We ran r2SCAN+rVV10 on Y5Te4S (I4/mmm) and found that its electron occupation of the 3p subshell per sulfur atom is 4.6 and its barycentre of the filled part of the S 3p band referenced to the Fermi energy is -5.48 eV.
We ran r2SCAN+rVV10 on C11H18Cl2N4OPdS (No. 2) and found that its electron occupation of the 2p subshell per carbon atom is 2.9, its C 2p-band center vs. VBM (occupied states) is -5.32 eV, its electron occupation of the 2p subshell per oxygen atom is 4.9, its O 2p-band center vs. VBM (occupied states) is -2.54 eV, its electron occupation of the 3p subshell per sulfur atom is 2.7 and its S 3p-band center vs. VBM (occupied states) is -4.33 eV.
We ran DFT-r2SCAN on Zr5MnN6 (No. 12) and found that its electron occupation of the 3d subshell per manganese atom is 5.3, its barycentre of the filled part of the Mn 3d band referenced to the Fermi energy is -3.26 eV, its electron occupation of the 4d subshell per zirconium atom is 2.4, its barycentre of the filled part of the Zr 4d band referenced to the Fermi energy is -4.33 eV, its electron occupation of the 2p subshell per nitrogen atom is 4.2 and its barycentre of the filled part of the N 2p band referenced to the Fermi energy is -5.05 eV.
We ran r2SCAN+rVV10 on C11H14N2OS (P-1) and found that its electron occupation of the 2p subshell per carbon atom is 2.7, its C 2p-band center vs. VBM (occupied states) is -4.75 eV, its electron occupation of the 1s subshell per hydrogen atom is 0.6, its H 1s-band center vs. VBM (occupied states) is -5.32 eV, its electron occupation of the 2p subshell per oxygen atom is 4.6 and its O 2p-band center vs. VBM (occupied states) is -3.72 eV.
We ran r2SCAN+rVV10 on La6US12 (R-3) and found that its electron occupation of the 3p subshell per sulfur atom is 4.6 and its S 3p-band center vs. VBM (occupied states) is -1.62 eV.
When InCuHfMg (No. 99) is calculated with DFT-r2SCAN, the electron occupation of the 5d subshell per hafnium atom is 3.3, the barycentre of the filled part of the Hf 5d band referenced to the Fermi energy is -2.01 eV, the electron occupation of the 3d subshell per copper atom is 9.7, the barycentre of the filled part of the Cu 3d band referenced to the Fermi energy is -3.44 eV, the electron occupation of the 5s subshell per indium atom is 1.2 and the barycentre of the filled part of the In 5s band referenced to the Fermi energy is -5.93 eV.
When Sn6Rh3Ca (No. 63) is calculated with DFT-r2SCAN, the electron occupation of the 4d subshell per rhodium atom is 8.5, the barycentre of the filled part of the Rh 4d band referenced to the Fermi energy is -2.91 eV, the electron occupation of the 5s subshell per tin atom is 1.5, the barycentre of the filled part of the Sn 5s band referenced to the Fermi energy is -7.63 eV, the electron occupation of the 5p subshell per tin atom is 2.6 and the barycentre of the filled part of the Sn 5p band referenced to the Fermi energy is -3.39 eV.
When SnGeS4 (C2/m) is calculated with r2SCAN+rVV10, the electron occupation of the 3p subshell per sulfur atom is 4.5 and the S 3p-band center vs. VBM (occupied states) is -2.12 eV.
When SnTlSrNa (No. 216) is calculated with DFT-r2SCAN, the electron occupation of the 6s subshell per thallium atom is 1.8, the Tl 6s-band center vs. VBM (occupied states) is -6.45 eV, the electron occupation of the 6p subshell per thallium atom is 2.0, the Tl 6p-band center vs. VBM (occupied states) is -1.49 eV, the electron occupation of the 5s subshell per tin atom is 1.7 and the Sn 5s-band center vs. VBM (occupied states) is -6.55 eV.
We ran r2SCAN+rVV10 on YbFrS2 (No. 166) and found that its electron occupation of the 5d subshell per ytterbium atom is 1.9, its electron occupation of the 4f subshell per ytterbium atom is 13.2, its barycentre of the filled part of the Yb 4f band referenced to the Fermi energy is -1.74 eV, its electron occupation of the 3p subshell per sulfur atom is 4.9 and its barycentre of the filled part of the S 3p band referenced to the Fermi energy is -1.66 eV.
When U2LiO6 (No. 34) is calculated with r2SCAN+U, the electron occupation of the 6d subshell per uranium atom is 1.6, the U 6d-band center vs. VBM (occupied states) is -3.98 eV, the electron occupation of the 5f subshell per uranium atom is 2.4, the U 5f-band center vs. VBM (occupied states) is -2.19 eV, the electron occupation of the 2p subshell per oxygen atom is 4.6 and the O 2p-band center vs. VBM (occupied states) is -2.90 eV.
When Rb5SbS4Br2 (No. 38) is calculated with r2SCAN+rVV10, the electron occupation of the 4p subshell per rubidium atom is 6.0, the Rb 4p-band center vs. VBM (occupied states) is -9.95 eV, the electron occupation of the 5s subshell per antimony atom is 1.3, the Sb 5s-band center vs. VBM (occupied states) is -10.09 eV, the electron occupation of the 5p subshell per antimony atom is 2.5 and the electron occupation of the 3p subshell per sulfur atom is 4.9.
We ran r2SCAN+rVV10 on KBr2Cl6 (No. 15) and found that its electron occupation of the 3p subshell per potassium atom is 6.0, its barycentre of the filled part of the K 3p band referenced to the Fermi energy is -11.87 eV, its electron occupation of the 4p subshell per bromine atom is 4.7, its barycentre of the filled part of the Br 4p band referenced to the Fermi energy is -2.63 eV, its electron occupation of the 3p subshell per chlorine atom is 5.2 and its barycentre of the filled part of the Cl 3p band referenced to the Fermi energy is -2.17 eV.
When Ga9RbCs2 (No. 119) is calculated with DFT-r2SCAN, the electron occupation of the 4p subshell per gallium atom is 2.2 and the Ga 4p-band center vs. VBM (occupied states) is -2.99 eV.
When Ti4CuSe8 (No. 216) is calculated with DFT-r2SCAN, the electron occupation of the 3d subshell per copper atom is 9.7, the barycentre of the filled part of the Cu 3d band referenced to the Fermi energy is -2.51 eV, the electron occupation of the 3d subshell per titanium atom is 2.7, the barycentre of the filled part of the Ti 3d band referenced to the Fermi energy is -3.09 eV, the electron occupation of the 4p subshell per selenium atom is 4.6 and the barycentre of the filled part of the Se 4p band referenced to the Fermi energy is -3.43 eV.
When C2H8NCl (No. 11) is calculated with r2SCAN+rVV10, the electron occupation of the 2p subshell per carbon atom is 3.1, the C 2p-band center vs. VBM (occupied states) is -4.00 eV, the electron occupation of the 1s subshell per hydrogen atom is 0.6, the H 1s-band center vs. VBM (occupied states) is -4.99 eV, the electron occupation of the 2p subshell per nitrogen atom is 3.9 and the N 2p-band center vs. VBM (occupied states) is -6.90 eV.
When Sc6Ru5Ir (Immm) is calculated with DFT-r2SCAN, the electron occupation of the 3d subshell per scandium atom is 1.8, the barycentre of the filled part of the Sc 3d band referenced to the Fermi energy is -1.91 eV, the electron occupation of the 4d subshell per ruthenium atom is 7.6, the barycentre of the filled part of the Ru 4d band referenced to the Fermi energy is -1.65 eV, the electron occupation of the 5d subshell per iridium atom is 8.1 and the barycentre of the filled part of the Ir 5d band referenced to the Fermi energy is -2.57 eV.
We ran DFT-r2SCAN on Zn2Ir7Sr3 (No. 166) and found that its electron occupation of the 5d subshell per iridium atom is 8.2, its barycentre of the filled part of the Ir 5d band referenced to the Fermi energy is -2.49 eV, its electron occupation of the 3d subshell per zinc atom is 10 and its barycentre of the filled part of the Zn 3d band referenced to the Fermi energy is -7.18 eV.
We ran r2SCAN+U on MnGdSbO6 (No. 149) and found that its electron occupation of the 5d subshell per gadolinium atom is 1.0, its Gd 5d-band center vs. VBM (occupied states) is -2.73 eV, its electron occupation of the 4f subshell per gadolinium atom is 7.1, its Gd 4f-band center vs. VBM (occupied states) is -2.35 eV, its electron occupation of the 3d subshell per manganese atom is 4.8 and its Mn 3d-band center vs. VBM (occupied states) is -3.52 eV.
We ran DFT-r2SCAN on MnVSi (No. 189) and found that its electron occupation of the 3d subshell per vanadium atom is 4.1, its barycentre of the filled part of the V 3d band referenced to the Fermi energy is -1.88 eV, its electron occupation of the 3d subshell per manganese atom is 5.9, its barycentre of the filled part of the Mn 3d band referenced to the Fermi energy is -2.39 eV, its electron occupation of the 3p subshell per silicon atom is 3.2 and its barycentre of the filled part of the Si 3p band referenced to the Fermi energy is -3.85 eV.
When TiHg6As4Cl7 (No. 205) is calculated with r2SCAN+rVV10, the electron occupation of the 3p subshell per chlorine atom is 5.6 and the Cl 3p-band center vs. VBM (occupied states) is -3.70 eV.
We ran r2SCAN+U on Ba2VO9P2 (No. 15) and found that its electron occupation of the 5p subshell per barium atom is 5.9, its Ba 5p-band center vs. VBM (occupied states) is -11.41 eV, its electron occupation of the 3d subshell per vanadium atom is 3.0, its V 3d-band center vs. VBM (occupied states) is -3.40 eV, its electron occupation of the 3p subshell per phosphorus atom is 1.0 and its P 3p-band center vs. VBM (occupied states) is -5.98 eV.
When BaCdS2 (Pnma) is calculated with r2SCAN+rVV10, the electron occupation of the 5p subshell per barium atom is 6.0, the Ba 5p-band center vs. VBM (occupied states) is -11.95 eV, the electron occupation of the 4d subshell per cadmium atom is 10, the Cd 4d-band center vs. VBM (occupied states) is -7.77 eV, the electron occupation of the 3p subshell per sulfur atom is 5.3 and the S 3p-band center vs. VBM (occupied states) is -1.64 eV.
We ran DFT-r2SCAN on ordered LaGe1.5Si0.5 (No. 44) and found that its electron occupation of the 4p subshell per germanium atom is 2.7, its barycentre of the filled part of the Ge 4p band referenced to the Fermi energy is -3.40 eV, its electron occupation of the 3p subshell per silicon atom is 2.7 and its barycentre of the filled part of the Si 3p band referenced to the Fermi energy is -3.56 eV.